Computed values

Calculations on alpha-B in R-3m, rhombohedral with PET-OMAD-S (machine-learned potential) yield a bulk modulus of 195 GPa. As measured, B (phase not stated) has a bulk modulus of 178 GPa. Calculations on CrVB2 in Amm2, orthorhombic (at a pressure of 10 GPa) with PBEsol+DMFT yield a largest lasting moment of a d shell in the paramagnet of 0.152 μB, a largest instantaneous moment of a d shell of 1.839 μB and a mass enhancement of the quasiparticles of 1.188. Calculations on AuCuBa2 in R3m, rhombohedral with WC yield a density of states within about 0.2 eV of the Fermi level of 0.690 states/eV per atom and a mean Fermi velocity of 3.529 10⁵ m/s. With LDA, we obtain for VZrB4 in Immm, orthorhombic (at the lattice parameters of TaVB4) a calculated band gap of 0.00 eV.